compound, system, theory, remark, log10 of the reaction probability per collision from the gas (300 °C)
"Al(CH3)2Cl(ads) → Al(CH3)Cl(ads) + CH3(ads) on IrAl(110) (Al/Ir termination, Al precoverage 3.9 nm⁻²)", A = 1.02 nm², harmonic transition-state theory on r2SCAN+rVV10//rev-vdW-DF2, "the same calculation in rev-vdW-DF2 missed its lab check on clean surfaces' barriers; the saddle is mainly another motion than the bond's breaking; may be too fast, as any rise to the separated fragments isn't counted; further bonds break past the saddle", 0.0